Calculated properties

formula & system & method & remark & charge transition level (CTL) +4/+3 with the β-Ga$_2$O$_3$ VBM set to zero [eV] \\
\hline
near-interface V_O–S defect in the a-Al$_2$O$_3$/β-Ga$_2$O$_3$($\bar{2}$01) stack & 1.1 Å from interface 1 on the amorphous Al$_2$O$_3$ side & HSE06 & one site in one model; a metastable level; the passivant doesn't stay bonded at the defect; includes a wider rearrangement of the stack; this method missed its lab check & 2.77 \\
an O vacancy with added 2 H near the interface of amorphous SiO2 on β-Ga2O3(-201) & 1.0 Å into the β-Ga2O3 from interface 1 & TASK & one site in one model; a metastable level in HSE06; the passivant doesn't stay bonded at the defect; includes a wider rearrangement of the stack; the same calculation in HSE06 missed its lab check & 2.94 \\